Calculated properties

formula & space group & case & theory & energy relative to the Pm ordering with 39% unlike pairs [meV per atom] \\
\hline
In$_{3}$GaTeSe$_{3}$ & Pm, monoclinic & Pm ordered phase, 28% dissimilar pairs & rev-vdW-DF2 & -0.367 \\